DFT results

| crystal | symmetry | functional | formation energy [eV/atom] |
|---|---|---|---|
| BAl3AsSb3 | R3m | PBEsol | 0.1 |